First-principles data

compound  space group  system  theory  remark  result
CaZn₂Al₂  I4/mmm, #139  neutral vacant calcium site, 25-atom cell  DFT (r2SCAN)  -  density of states within about 0.4 eV of the Fermi level 0.366 states/eV per atom
Hf₂NbCN₂  I4mm, #107  hafnium-site tantalum (next to 4 C and 2 N), 1 in 10  DFT-PBEsol  -  density of states within about 0.4 eV of the Fermi level 0.302 states/eV per atom
ScHfN₂  P4/mmm, #123  -  rMS-RPBEl  -  density of states within about 0.4 eV of the Fermi level 0.214 states/eV per atom
TiTaPt₂Al₄  Pmm2, #25  neutral vacant aluminum site (site 3 of 4), 32-atom cell  DFT-PBEsol  -  density of states within about 0.4 eV of the Fermi level 0.739 states/eV per atom
Ti₁₀Si₇  P3̄1m, #162  -  hybrid DFT (HSE06)  -  density of states within about 0.4 eV of the Fermi level 0.483 states/eV per atom
InGa3P4  Pm-3m  -  BEEF-vdW  -  density of states within about 0.4 eV of the Fermi level 0.487 states/eV per atom
VRuCoNi  Pmmm  -  DFT-PBEsol  -  density of states within about 0.4 eV of the Fermi level 0.960 states/eV per atom; spin polarisation near the Fermi level -1.77 %; largest spin moment on one atom 0.561 μB
Ti5CuSb2  C2/c  -  OFR2  -  density of states within about 0.4 eV of the Fermi level 1.138 states/eV per atom
IrIn8O8  I4/mmm  neutral O vacancy, 34-atom cell  DFT-PBEsol  -  density of states within about 0.4 eV of the Fermi level 0.182 states/eV per atom; net spin moment of the cell 0.000 μB; largest spin moment on one atom 0.000 μB
Hf₇TiC₆N₂  Cm, #8  nitrogen-site boron (site 2 of 2), 1 in 4  r2SCAN+rVV10  -  density of states within about 0.4 eV of the Fermi level 0.140 states/eV per atom
MnAu7  C2/m  Mo substituting for Mn, 1 in 4  hybrid DFT (HSE06)  -  density of states within about 0.4 eV of the Fermi level 0.253 states/eV per atom; spin polarisation near the Fermi level 5.00 %; net spin moment of the cell 16.86 μB; largest spin moment on one atom 4.548 μB
Pd₅SnP  P4/mmm, #123  -  OFR2  -  density of states within about 0.4 eV of the Fermi level 0.414 states/eV per atom
MgLaSn  P6₃/mmc, #194  -  DFT (r2SCAN)  -  density of states within about 0.4 eV of the Fermi level 0.512 states/eV per atom
Zr₃Fe  P4/mmm, #123  iron-site zinc, 1 in 8  DFT (LDA)  -  density of states within about 0.4 eV of the Fermi level 1.083 states/eV per atom; spin polarisation near the Fermi level -4.02 %; largest spin moment on one atom 0.998 μB
Ag₅In₂Sn  Pmmm, #47  indium-site zinc, 12.5% Zn  r2SCAN+SOC  -  density of states within about 0.4 eV of the Fermi level 0.294 states/eV per atom
ZrCuGa  F4̄3m, #216  zirconium-site titanium, 1 in 8  r2SCAN+SOC  -  density of states within about 0.4 eV of the Fermi level 0.204 states/eV per atom
K₃N  P6₃/mcm, #193  nitrogen-site sulfur, 1 in 6  vdW-DF-C09  -  density of states within about 0.4 eV of the Fermi level 0.699 states/eV per atom
PtNi₃GeSi₃  R3, #146  neutral vacant germanium site, 32-atom cell  hybrid DFT (HSE06)  -  density of states within about 0.4 eV of the Fermi level 0.232 states/eV per atom
NiAs-type PtSn  P63/mmc  Au substituting for Sn, 1 in 16  hybrid DFT (HSE06)  -  density of states within about 0.4 eV of the Fermi level 0.302 states/eV per atom
Sc4Zr5  I4/mmm  -  DFT (r2SCAN)  -  density of states within about 0.4 eV of the Fermi level 1.335 states/eV per atom
Sc₄BBr₃Cl₂  P1̄, #2  -  r2SCAN+SOC  -  density of states within about 0.4 eV of the Fermi level 0.377 states/eV per atom
C15 TaV₂  Fd3̄m, #227  vanadium-site ruthenium, 1 in 16  DFT-PBEsol  -  density of states within about 0.4 eV of the Fermi level 1.070 states/eV per atom
Pd₅S₂  P1̄, #2  palladium-site manganese (10-fold site), 1 in 20  DFT (LDA)  doubtful: the average over energy may be far from the value at the Fermi level itself, and can even change the other way  density of states within about 0.4 eV of the Fermi level 0.587 states/eV per atom
Ti2In2N  R-3m  neutral N interstitial, 35-atom cell  DFT (LDA)  -  density of states within about 0.4 eV of the Fermi level 0.502 states/eV per atom
ZrTi₂VS₈  P1̄, #2  neutral vacant sulfur site (site 3 of 4), 36-atom cell  hybrid DFT (HSE06)  -  density of states within about 0.4 eV of the Fermi level 0.025 states/eV per atom; spin polarisation near the Fermi level 73.69 %; net spin moment of the cell 5 μB; largest spin moment on one atom 1.763 μB
Pd₁₂AgSn₃  P4/mmm, #123  tin-site bismuth (site 1 of 2), 1 in 6  DFT (r2SCAN)  -  density of states within about 0.4 eV of the Fermi level 0.624 states/eV per atom
Mg₁₄NiSn  Amm2, #38  -  r2SCAN+rVV10  -  density of states within about 0.4 eV of the Fermi level 0.371 states/eV per atom
enargite-type Cu₃SbS₄  -  antimony-site gold, 1 in 4  DFT-PBEsol  -  density of states within about 0.4 eV of the Fermi level 0.428 states/eV per atom
Ta₂S₃  P6₃22, #182  -  DFT-PBEsol  -  density of states within about 0.4 eV of the Fermi level 0.437 states/eV per atom
Zr₄Zn₃Al  P4/mmm, #123  neutral boron interstitial, 32-atom cell  hybrid DFT (HSE06)  -  density of states within about 0.4 eV of the Fermi level 0.474 states/eV per atom
HfNi₆Sb  P4/mmm, #123  -  r2SCAN+rVV10  -  density of states within about 0.4 eV of the Fermi level 0.520 states/eV per atom
ZrTa3Ir4Si4  Pm  Mo substituting for Ta (next to 6 Ir, 5 Si and 4 Ta), 1 in 6  mBEEF  -  density of states within about 0.4 eV of the Fermi level 0.378 states/eV per atom